Computed values

r2SCAN+rVV10 predicts that a loss peak (mostly the O-H stretch of hydrogen-bonded OH bonded to Si; the higher in wavenumber of 2 such) in the infrared difference spectrum (after less before, reacting groups only, field normal to the surface, 20 cm-1 line width) of the step O-H* + SiMe3Cl → O-SiMe3* + HCl on amorphous SiO2 with a surface OH density of 4.1 nm⁻² (1.5 nm² per periodic cell) (remark: such values missed their lab check in r2SCAN+rVV10; one small patch, and a learned potential made the glass; the product may have lower forms) has a harmonic normal-mode frequency of 3676 1/cm.